## monoclinic AuNiS2 (#13)
r2SCAN results
shortest interatomic distance involving Au: 2.341 Å

## monoclinic AuCu2Al (#11)
r2SCAN results
shortest interatomic distance involving Au: 2.589 Å